Formula & System & Method & Bader charge of the reacting W atom at the transition state [e] & Bader charge of the reacting C atom at the transition state [e] & Bader charge of the reacting H atom at the transition state [e] \\
\hline
clean W(110) surface & reaction butanal → C4H7O* + H* (by C-H scission), A = 1.13 nm² per cell & r2SCAN+rVV10 & 0.34 & -0.14 & -0.21 \\